Crystal & Symmetry & Case & Functional & Result \\
\hline
Ba4PdZn3 & Pmm2, #25 & neutral Zn vacancy (site 1 of 3), cell size N_atoms = 32 & r²SCAN & maximum change in position of a host atom 0.223 Å \\
MgCdTe2 & C2/m, #12 & (010) slab, 8.4 Å thick layer & LDA & surface energy 0.58 J m⁻² \\